First-principles data

crystal; space group; case; theory; remark; result
Rh2Pd (0001) surface; P-3m1; 13.2 Å slab; TASK; -; workfunction 4.80 eV
MnS; I-4m2; chlorine at the sulfur position (ClS), site fraction 1/16; SOGGA; doubtful; "total spin moment per cell 0.000 μB; maximum local spin moment 3.912 μB"
V3P; Pm-3n; neutral interstitial oxygen (O_{i}), supercell size: 32 atoms; r2SCAN-L; doubtful: the average over energy may be far from the value at the Fermi level itself, and can even change the other way; near-Fermi-level density of states (DOS, window half-width ≈ 0.4 eV) 0.620 states/eV per atom
CaMg3Cu3 (0001) surface; P63/m; 10.6 Å slab; HSE03; -; workfunction 3.39 eV
Cs2TlMnCl6; Fm-3m; -; hybrid DFT (HSE06); -; calculated energy band gap 0.00 eV
Ti3RuPd4; P4/mmm; neutral antisite titanium on the ruthenium sublattice (TiRu), supercell size: 32 atoms; DFT (r2SCAN); -; near-Fermi-level density of states (DOS, window half-width ≈ 0.4 eV) 0.650 states/eV per atom
RbLi2AcBiSb; C2/m; -; DFT (r2SCAN); -; enthalpy of formation -0.92 eV atom⁻¹
Hf2NbC3; I4/mmm; (001) surface, 6.8 Å film; DFT (LDA); -; near-Fermi-level density of states (DOS, window half-width ≈ 0.2 eV) 0.290 states/eV per atom